DFT results

monoclinic ZrO2 (space group P21/c), vacancy of Zr, charge -3, spin 1/2, about C1 symmetry, nucleus: Zr with 7 O at 1.92 to 2.32 Å, 2.12 Å from the atom with the most spin; HSE06 (remark: this charge is never the stable one); ⁹¹Zr nuclear quadrupole coupling constant (NQCC): -32.4 MHz; quadrupolar asymmetry parameter η_Q: 0.28; Voronoi spin population of the atom: -0.013 electrons; s contribution to the site's PAW-sphere spin magnetisation: -0.002 electrons; N_d↑ − N_d↓ in the atom's PAW sphere: -0.010 electrons
ordered Hf0.5Zr0.5O2 (space group Pc, #7), N_{i}, polar orthorhombic phase, Hf and Zr in alternate (001) planes, charge -2, spin 1/2, about C1 symmetry, nucleus: Zr with 1 N at 2.11 Å and 7 O at 2.14 to 2.61 Å, 2.11 Å from the atom with the most spin; r²SCAN on HSE06 geometries (remark: this charge is never the stable one); ⁹¹Zr nuclear quadrupole coupling constant (NQCC): 39.8 MHz; Voronoi spin population of the atom: -0.004 electrons